Calculated properties

When Ta2BSe2 (space group P-3m1, #164) is calculated with DFT-PBEsol, the bulk resistivity at room temperature is 55.8 μΩ-cm.

We ran DFT-r2SCAN on YAlSi (space group Cmcm, #63) and found that its bulk resistivity at room temperature is 15.7 μΩ-cm.

When Y2NH2 (space group P-3m1, #164) is calculated with DFT-PBEsol, the bulk resistivity at room temperature is 25.7 μΩ-cm.

We ran DFT-PBEsol on Ni2BeSi (space group Fm-3m) and found that its bulk resistivity at room temperature is 8.0 μΩ-cm.

When ThOs3C (space group Pm-3m, #221) is calculated with DFT-PBEsol, the bulk resistivity at room temperature is 13.2 μΩ-cm.

We ran DFT-r2SCAN on LiGa2Al2 (space group I4/mmm) and found that its bulk resistivity at room temperature is 6.9 μΩ-cm.

When Zr3B2N2 (space group R-3m) is calculated with DFT-PBEsol, the bulk resistivity at room temperature is 11.6 μΩ-cm.

When Y3NiGa5 (space group P-62m, #189) is calculated with DFT-r2SCAN, the bulk resistivity at room temperature is 37.8 μΩ-cm.

In the lab, TiSi2 (Fddd) shows a resistivity of 15 μΩ cm (C54). We ran DFT-r2SCAN on C54 TiSi2 (space group Fddd) and found that its bulk resistivity at room temperature is 11.2 μΩ-cm.

We ran DFT-r2SCAN on KCu2Te2 (space group I4/mmm, #139) and found that its bulk resistivity at room temperature is 36.7 μΩ-cm.

When NaIn3 (space group Pm-3m, #221) is calculated with DFT-r2SCAN, the bulk resistivity at room temperature is 11.8 μΩ-cm.

We ran DFT-r2SCAN on ThBeGe (space group P63/mmc, #194) and found that its bulk resistivity at room temperature is 13.6 μΩ-cm.